r²SCAN predicts that C15 ScIr2 has an electronic density of states near the Fermi level (within about 0.2 eV) of 0.601 states/eV per atom, a VRH shear modulus G of 107.3 GPa, an E_VRH of 279.6 GPa, an elastic stiffness c11 of 340.7 GPa, an elastic stiffness c12 of 183.5 GPa and an elastic stiffness c44 of 132.2 GPa.

r²SCAN gives orthorhombic ordered TiGa0.5Al0.5 [Cmmm] an electronic density of states near the Fermi level (within about 0.2 eV) of 0.731 states/eV per atom and a Fermi-surface average of vF of 3.684 10⁵ m/s.